First-principles data

At the PBEsol+D3 level, In6Te3SeS2 (P1) (remark: doubtful: it includes the strain energy of another functional's geometry) shows a mixing enthalpy with respect to Cm In2TeSe and Cm In2TeS of -0.006 meV atom⁻¹.